Computed values

Calculations on SnHgSr in P63mc with HSE03 yield a calculated band gap of 0.00 eV.
With hybrid DFT (HSE06), we obtain for the (001) surface of HgPd in P213 (7.8 Å thick layer) a vacuum work function of 4.46 eV.
Calculations on CaBa8 in I4/mmm with DFT (PBEsol) (remark: without LO-TO splitting) yield a top zone-centre optical mode of 100 cm^-1.
With HSE06+D3(BJ), we obtain for a Sc atom occupying a Ti lattice site in TiZrSe4 in P2/m (1 out of 4) a N(E) within ~0.4 eV of EF of 0.175 states/eV per atom.
Calculations on ReTcLa2Na4N8 in C2 with DFT (PBEsol) (remark: doubtful: the cell and its end members may not have kept one structure) yield a mixing energy relative to Na2LaReN4 and Na2LaTcN4 in the I-4 structure of 0.108 meV per atom.
With DFT-LDA, we obtain for Co3GaZr8 in P422 a N(E) within ~0.4 eV of EF of 1.291 states/eV per atom.
With BEEF-vdW, we obtain for ThCr2Si2-type TbFe2Ge2 in I4/mmm a N(E) within ~0.2 eV of EF of 1.950 states/eV per atom, a spin polarization around the Fermi energy of -75.55 % and a maximum site-projected spin moment of 5.682 μB.
Calculations on the (100) surface of TlAsSe3 in P21 (14.3 Å thick layer) with HISS yield an ionization potential of 5.23 eV.
With r2SCAN+SOC, we obtain for the (11-20) surface of WC-type HfS in P-6m2 (11.7 Å film) a N(E) within ~0.2 eV of EF of 0.545 states/eV per atom.
With DFT (PBEsol), we obtain for a F atom occupying an O lattice site in IrLaSbO6 in P312 (1 out of 18) a N(E) within ~0.4 eV of EF of 0.482 states/eV per atom, a spin polarization around the Fermi energy of -28.67 %, a total spin magnetic moment of the cell of 1.981 μB and a maximum site-projected spin moment of 0.377 μB.
Calculations on a Re atom occupying an Al lattice site (site 1 of 2) in monocalcium aluminate in P21/m (1 out of 8) with DSH yield a calculated highest occupied to lowest unoccupied eigenvalue gap of 4.286 eV, a total spin magnetic moment of the cell of 2 μB and a maximum site-projected spin moment of 1.844 μB.
With DFT (PBEsol), we obtain for PtPdTi10 in C2/m a N(E) within ~0.4 eV of EF of 1.393 states/eV per atom, a shear modulus (VRH average) of 37.18 GPa, an aggregate Young's modulus Y (VRH) of 102.4 GPa, a maximum phonon frequency at Γ (simulation cell) of 277.9 cm^-1, a Voigt-Reuss-Hill Poisson ratio ν_VRH of 0.377 and a longitudinal wave speed cL in a polycrystal of 5.266 km/s.